B2 lead sulphide, P = 6 GPa | r2SCAN+D3(BJ) | mean Fermi velocity 5.120 10⁵ m/s